Calculated properties

1. HfV3S5Te3 (P3m1): HSE06+D3(BJ) computed bandgap 0.00 eV
2. MgSrS2O8 (#148): r2SCAN meta-GGA lattice parameter along the a axis 4.787 Å, lattice parameter c 21.20 Å, mass density 3.600 g cm⁻³, mean NN distance 1.633 Å